Compound	Symmetry	System	Method	Result	experimental value
NaLiTaNbO6	R3	-	DFT (PBEsol)	ΔH_f -2.7 eV atom⁻¹	-
monoclinic ZrO₂(001) surface	-	5.2 Å film	PBE0@PBE	EA 2.1 eV	ZrO2 (phase not stated): electron affinity 2.07 eV